Computed values

- monoclinic HfO$_2$ (P2$_1$/c), Co$_\text{Hf}$, charge +2, spin 3/2, about C1 symmetry, nucleus: O with 1 Co at 1.97 Å and 2 Hf at 2.30 to 2.44 Å, 1.97 Å from the atom with the most spin: r²SCAN on HSE06 geometries (remark: a lower, rearranged state exists; the ground state is unsure; in a test radical the isotropic part was over 25% off the all-electron value) isotropic ¹⁷O hyperfine coupling a -35.1 MHz, axial ¹⁷O hyperfine coupling b (A∥ = a + 2b) -37.1 MHz
- clean Mo(110) surface, reaction Mo(PhEt)2 → Mo(PhEt)* + PhEt* (Mo(PhEt)2 = bis(ethylbenzene)molybdenum) at a full inhibitor layer of aniline (bound by aniline → C6H6N* + ½ H2; 2.6 per nm²), in-plane cell area 1.54 nm², pressure of the gas 10 Pa: transition-state theory on rev-vdW-DF2//r²SCAN+rVV10 (remark: not checked against measurements; from a constrained structure, not a true saddle; its electronic state is in doubt; the inhibitors move aside, over an unknown barrier; with estimated vibrations) log10 of the rate constant of the reaction from the adsorbed state in s⁻¹ (250 °C) -46.2
- monoclinic SrAs$_3$ (C2/m), r2SCAN-relaxed structure, c < b < a: PBEsol + Boltzmann transport with a constant mean free path (remark: not checked against measurements; without dispersion, so weakly bound layers or chains may lie too far apart) transverse orbital magnetoresistance Δρ/ρ (averaged over three axes, with field times mean free path at 100 T nm) 3.7 %, transverse orbital magnetoresistance Δρ/ρ (averaged over three axes, with field times mean free path at 1000 T nm) 130 %, longitudinal orbital magnetoresistance Δρ/ρ (averaged over three axes, with field times mean free path at 100 T nm) 1.5 %, longitudinal orbital magnetoresistance Δρ/ρ (averaged over three axes, with field times mean free path at 1000 T nm) 20 %
- MoCl5 adsorbed on Si-terminated tetragonal MoSi2(112) precovered with 7.3 H per nm², 1.24 nm² cell: rev-vdW-DF2 (remark: the layer rearranges into a higher form than its reference, and a lower one may exist; it may split as it lands) shortest bond from adsorbate Mo to surface Si 2.96 Å, shortest bond from adsorbate Mo to surface Mo 3.31 Å, shortest bond from adsorbate Cl to surface Si 2.21 Å, longest Mo-Cl bond length within the adsorbate 2.48 Å
- hexagonal MoS$_2$ (2H, P63/mmc) with 12.5% Nb occupancy of the Mo site (2.3×10²¹ Nb atoms/cm³), layered bulk, neutral dopants in a periodic supercell, undoped r2SCAN+rVV10 lattice parameters, without SOC: TASK on r²SCAN+rVV10 geometries (remark: not checked against measurements; the band is ill-defined at some k-points) band velocity relative to the undoped band's (corrected for the array's band folding, at the Fermi surface) 1.04, spectral weight kept by the unfolded band (at the Fermi surface) 80 %, share of the band on Nb (at the Fermi surface) 3.7 %, share of the band on the replaced atom before doping (at the Fermi surface) 8.0 %
- amorphous indium gallium zinc oxide with an atomic ratio of In:Ga:Zn = 2:1:2, In atom (neighbours O at 2.10, 2.12, 2.15, 2.24 and 2.32 Å; nearest metal Zn at 2.99 Å; 3.68 Å from the defect) at interstitial H (charge 0; as H on metal; nearest metals Zn at 1.7 Å, Zn at 1.8 Å, In at 2.9 Å, In at 3.3 Å and In at 3.5 Å): LAK on r²SCAN geometries (remark: a learned potential made the glass; the structure isn't a minimum in HSE06; this form is never the stable one in HSE06) net s spin on the atom (in its PAW sphere) -0.002 electrons, net p spin on the atom (in its PAW sphere) -0.002 electrons, net d spin on the atom (in its PAW sphere) 0.000 electrons
- adsorbed HfCl$_4$ on alpha-cristobalite SiO$_2$(101), 4.9 single SiOH/nm², associative (non-dissociative) adsorption at 0.61 nm⁻²: r²SCAN+rVV10 deformation energy of the surface 0.59 eV, deformation energy of the adsorbate 1.18 eV, interaction energy of the deformed adsorbate and surface -2.93 eV, nonlocal dispersion term of the adsorption energy -0.45 eV, zero-point energy change on adsorption 0.02 eV, highest harmonic wavenumber of the adsorbate 383 cm-1
- amorphous In-Ga-Zn oxide (In:Ga:Zn = 1:3:2), Zn atom (neighbours O at 1.97, 1.97 and 2.07 Å; nearest metal Ga at 2.79 Å; 1.37 Å from the defect) at an O vacancy (charge +1; the missing O was bonded to 1 Ga and 3 Zn; nearest metals Zn at 1.4 Å, Ga at 1.6 Å, Ga at 3.2 Å, Zn at 3.2 Å and Ga at 3.6 Å): r2SCAN (remark: not checked against measurements; a learned potential made the glass; the isotropic part lacks core polarization; this form is never the stable one in HSE06) isotropic ⁶⁷Zn hyperfine coupling 337 MHz, principal ⁶⁷Zn hyperfine value (smallest in size) 324 MHz, principal ⁶⁷Zn hyperfine value (middle in size) 326 MHz, principal ⁶⁷Zn hyperfine value (largest in size) 360 MHz